Simulation summary

Q: What does DFT (r2SCAN) give for Ba2MgF6 (space group P-3m1)?
A: The E_form is -4.07 eV per atom.

Q: What does DFT (r2SCAN) give for the gallium titanium nitride GaTi8N4 (space group I4/m, tetragonal)?
A: The average Ga Bader charge is -1.30 e, the average Ti Bader charge is 1.14 e and the average N Bader charge is -1.95 e.

Task: estimate the r2SCAN+rVV10 shifted to the HSE06 gap result for SnN2F2 (space group Cm, monoclinic).
Answer: E_onset (direct absorption, α = 1/μm) 4.78 eV, theoretical absorption threshold measured from the band-gap energy 0.70 eV, E_onset (direct absorption, α = 10/μm) 4.86 eV, direct optical absorption coefficient α at λ = 589 nm 0.00 per μm and limiting efficiency of a 0.5-micrometre-thick solar cell based on the direct absorption spectrum 0.0 %

Q: What does DFT (r2SCAN) give for CaCu5-type Ni5Th?
A: The unscreened Drude plasma energy is 3.77 eV, the lowest unscreened intraband plasma energy over electric-field directions is 3.49 eV, the lowest plasmon excitation energy is 9.44 eV, the Q_LSP (−ε′/ε″) at 633 nm is 0.27, the absorptance averaged over the solar spectrum in the opaque limit is 36 % and the visible light transmittance of a 10 nm film is 18 %.

Task: estimate the r2SCAN+rVV10 result for Cs3La2DySe6 (space group C2/m).
Answer: me* along b 0.51 m_0, electron effective mass along a direction 6° from [100] 0.52 m_0 and electron effective mass at 6° from the normal to the ab plane 0.60 m_0

Task: estimate the DFT (r2SCAN) result for the scandium magnesium nitride Sc3MgN (space group Pm, monoclinic).
Answer: resistivity × MFP, worst axis 54.2 ×10⁻¹⁶ Ω m² and transport spin polarisation 18 %

Task: estimate the r2SCAN+rVV10 result for the strontium magnesium bromide SrMgBr4 (space group P2/m, monoclinic).
Answer: volume 31.4 Å³/atom

Q: What does r2SCAN+rVV10 give for Ba2SrSn2Sb4 (space group C2/m)?
A: The elastic stiffness C44 is 9.2 GPa, the elastic stiffness C55 is 17.6 GPa, the elastic stiffness C66 is 16.2 GPa, the elastic stiffness C15 is 3.1 GPa, the elastic stiffness C25 is 1.3 GPa and the elastic stiffness C35 is 2.7 GPa.

Task: estimate the r2SCAN+U result for Mg2Mn3O8 (space group Pmn21).
Answer: hole effective mass along the b axis 8.2 m_0, a-axis hole effective mass 14 m_0 and c-axis hole effective mass 24 m_0

Task: estimate the DFT (r2SCAN) result for Y3NS2 (space group P-3m1).
Answer: average Y Bader charge 1.78 e, average N Bader charge -2.06 e and average S Bader charge -1.64 e

Task: estimate the DFT (r2SCAN) result for the calcium aluminum arsenide CaAl2As2 (space group R-3m, rhombohedral).
Answer: hole effective mass in the ab plane 0.54 m_0 and c-axis hole effective mass 0.10 m_0

Q: What does DFT (r2SCAN) give for the zirconium nickel silicide Zr2NiSi (space group Amm2, orthorhombic)?
A: The imaginary part of the dielectric constant due to interband transitions at 3 eV is 12 and the imaginary part of the dielectric constant due to interband transitions at 5 eV is 9.5.